1. bixbyite (Ia-3) Y2O3 with a hydroxylated (111) face carrying bridging OH at an areal density of 3.1 nm⁻², C atom (in C6H6N; bonded to H and 2 C, and to Y of the surface; one of 2 alike) of the adsorbed product of the step OH* + aniline → NHPh* + H2O, at a coverage of 0.52/nm²: r2SCAN on r2SCAN+rVV10 geometries (remark: the product may have lower forms) Bader charge of C (ground state) -0.16 e, Bader charge of C (with the core hole, counting its charge) -1.30 e, adsorbate's gain of Bader electrons with the core hole (which overstates the charge transfer) 0.18
2. amorphous Al2O3 with a surface fluorine density of 7.2 nm⁻², C atom (bonded to 3 H and Si; one of 3 alike) of intact adsorbed SiMe3Cl, at a coverage of 0.90/nm²: r2SCAN on r2SCAN+rVV10 geometries (remark: one small patch, and a learned potential made the glass; the surface is metastable, as it has a lower form) Bader charge of C (ground state) -0.84 e, Bader charge of C (with the core hole, counting its charge) -1.43 e, adsorbate's gain of Bader electrons with the core hole (which overstates the charge transfer) 0.06, range of the initial-state C 1s shifts over the like atoms (highest less lowest) 0.33 eV